| crystal | system | method | remark | result |
|---|---|---|---|---|
| a Ga dangling bond (backed by three N) near the interface of SiO2 on the polar faces of GaN | 0.7 Å into the GaN from interface 1, the Ga face, (0001), of GaN against SiO2, total charge 0, reaction: among the atoms of Ga-H + NH3, a step that breaks Ga-H and N-H and forms Ga-N and H-H | r²SCAN + harmonic transition-state theory | one path at one site in one model; a more direct path may be much lower; only H's modes are counted; no tunnelling; not checked against measurements | k_H/k_D for the forward reaction at 125 °C 2.9; k_H/k_D for the forward reaction at 400 °C 2.0; k_r,H/k_r,D at 125 °C 1.5; k_r,H/k_r,D at 400 °C 1.6 |
| V_O near the a-SiO2/1L-MoS2 interface | 4.5 Å into the amorphous SiO2 from interface 1, total charge +1, reaction: Si-H-Si → Si-Si + H on a nearby anion | r²SCAN+rVV10 + harmonic transition-state theory | one path at one site in one model; only H's modes are counted; no tunnelling; not checked against measurements | k_H/k_D for the forward reaction at 125 °C 2.1; k_H/k_D for the forward reaction at 400 °C 1.7 |